Within HSE06, interstitial H (charge 0; as H on metal; nearest metals Zn at 1.7 Å, Ga at 2.4 Å, In at 2.7 Å, Zn at 2.8 Å and Ga at 2.9 Å) in amorphous InGaZnO4 (remark: not checked against measurements; a learned potential made the glass; the structure isn't a minimum in HSE06) is found to have a negative-U indicator E(q) − [E(q+1) + E(q−1)]/2, positive if this form is never stable, counting only the hydride at -1 of 1.94 eV.